First-principles data

Q: What does r2SCAN on HSE06 geometries give for a complex of a Fe-for-Ga substitution and a Li-for-Ga substitution (FeGa–LiGa) in GaN (charge -2, spin 5/2, about Cs symmetry, nucleus: Fe with 4 N at 1.88 to 2.02 Å, part of the defect and with the most spin) (remark: transition-metal guests' couplings missed their lab check; the orbital term is left out, and may be large)?
A: The ⁵⁷Fe Fermi contact coupling is -9.56 MHz and the anisotropic ⁵⁷Fe hyperfine coupling constant b (A∥ = a + 2b) is -0.20 MHz.